First-principles data

When LuBaTe2F in No. 123 is calculated with PET-MAD-S 1.6 (machine-learned potential), the shear modulus (Hill average) is 31.85 GPa, the Young's modulus (Hill average) is 79.10 GPa, the elastic constant C11 is 106.3 GPa, the elastic constant C12 is 26.88 GPa, the elastic constant C13 is 13.12 GPa and the elastic constant C33 is 141.6 GPa.
When TaCd2N3 in No. 12 (+0.8% uniaxial strain along [100]) is calculated with DFT-r2SCAN, the energy relative to the unstrained cell is 0.537 meV/atom and the uniaxial stress, positive in tension is 1.699 GPa.
When carbon disulphide in No. 64 (at 2 GPa) is calculated with rev-vdW-DF2, the onset of strong absorption (10 per μm) is 2.638 eV, the reflectance at 589 nm is 26.25 %, the refractive index at 589 nm is 3.101, the extinction coefficient at 589 nm is 0.000, the refractive index at 193 nm is 1.702 and the extinction coefficient at 193 nm is 0.268.
When niobium metal in No. 227 is calculated with DFT-r2SCAN, the density of states within about 0.2 eV of the Fermi level is 0.959 states/eV per atom, the shear modulus (Hill average) is 48.63 GPa, the Young's modulus (Hill average) is 133.7 GPa, the elastic constant C11 is 251.0 GPa, the elastic constant C12 is 141.7 GPa and the elastic constant C44 is 44.97 GPa. Experiment gives Nb (Im-3m) a shear modulus of 37.3 GPa (293 K). Experiment gives Nb (bcc, Im-3m) a Young's modulus of 110 GPa.
We ran HSEsol on a two-dimensional crystal of Nb2S3Te and found that its density of states within about 0.2 eV of the Fermi level is 0.463 states/eV per atom.
We ran DFT-r2SCAN on Ta2CuSb3 in No. 115 and found that its elastic constant C33 is 257.7 GPa, its elastic constant C44 is 83.14 GPa, its Poisson's ratio (Hill average) is 0.256, its longitudinal speed of sound in a polycrystal is 4.670 km/s, its transverse speed of sound in a polycrystal is 2.675 km/s and its elastic Debye temperature is 327.8 K.
When TiGeO4 in No. 65 is calculated with DFT-PBEsol, the lowest optical phonon at the zone centre (negative if imaginary) is 110.8 cm⁻¹.
We ran r2SCAN+D3(BJ)-ATM on C10H12N2O4 in No. 2 and found that its energy of formation is -0.42 eV per atom.